DFT results

Crystal & Symmetry & System & Method & Remark & ω$_{max}$(Γ) [1/cm] & measured \\
\hline
B1 CZr & - & -3% biaxial strain in the (110) plane & r²SCAN & without LO-TO splitting & 498 & unstrained CZr (Fm-3m): zone-centre TO phonon 13 THz, or 434 cm⁻¹ (zone-centre optical mode, TO and LO not distinguished) \\
Ge$_2$Hf$_6$Ni & #189 & -1% uniaxial strain along [0001] & GGA-PBEsol & without LO-TO splitting & 227 & - \\
C$_5$Si$_3$TiW & #156 & -2.4% uniaxial strain along [11-20] & r²SCAN & without LO-TO splitting & 838 & - \\
stannite SnHgCu2Te4 & - & - & r²SCAN & without LO-TO splitting & 187 & - \\